Calculated properties

| Compound | Symmetry | Method | Result |
|---|---|---|---|
| PaSn | Immm | r²SCAN+rVV10 | formation energy -0.06 eV per atom |
| Ti2ReO6 | P42/mnm, no. 136 | DFT (r2SCAN) | largest atomic moment 0.44 μB; magnetisation 0.00 T; size of the spin polarisation at Fermi level 0.00 %; lead of parallel spins over the best other order -11 meV per magnetic atom |
| CuNiGa2S4 | Pc, no. 7 | r²SCAN+rVV10 | volume 18.5 Å³ per atom |
| Nb3Ru | Pm-3n, no. 223 | DFT (r2SCAN) | bulk modulus 218 GPa |
| Ti4Mn4N | Pmna | DFT (r2SCAN) | net magnetic moment 0.08 μB per atom |
| HfRu2Te6 | Pc, no. 7 | r²SCAN+rVV10 | formation energy -0.56 eV per atom |
| Ag2PtMoTe6 | P21/c | r²SCAN+rVV10 | density 7.98 g/cm³; energy above competing phases 47 meV/atom; cohesive energy 3.55 eV/atom; states at Fermi level 0.07 per eV per atom |
| ZrB8 | P-3m1, no. 164 | DFT (r2SCAN) | formation energy -0.17 eV per atom |